Formula & System & Theory & Remark & Average polar displacement of Ba along a [Å] & Average polar displacement of Ba along b [Å] & Mean polar off-centring of barium along the c axis [Å] \\
\hline
rock-salt BaO with 1 Mg for Ba in 16 formula units & stress-free, space group R3m, pseudocubic axes a ≤ b ≤ c & DFT-LDA & not checked against measurements; includes local shifts around the defects & 0.059 & 0.059 & 0.059 \\